First-principles data

With r2SCAN + SOC, we obtain for holes in Pt2PdMgO6 (Cmmm) (remark: The undoped crystal's own electrons and holes change the coefficient by 10 μV/K or more up to 10¹⁹ per cm³ at 900 K, and the second set's often at heavier doping and lower temperature too. Those values hang on the gap, and on giving electrons and holes the same relaxation time. r2SCAN usually makes a gap too narrow. HSE06 gives these bands a gap of 2.18 eV) a peak relaxation-time-normalized power factor at 300 K of 21 ×10¹⁰ W/(m K² s), a peak relaxation-time-normalized power factor at 600 K of 36 ×10¹⁰ W/(m K² s) and a peak relaxation-time-normalized power factor at 900 K of 45 ×10¹⁰ W/(m K² s).
With HSE06 + SOC, we obtain for holes in wurtzite ZnO (P63mc) a peak relaxation-time-normalized power factor at 300 K of 14 ×10¹⁰ W/(m K² s), a peak relaxation-time-normalized power factor at 600 K of 39 ×10¹⁰ W/(m K² s) and a peak relaxation-time-normalized power factor at 900 K of 63 ×10¹⁰ W/(m K² s).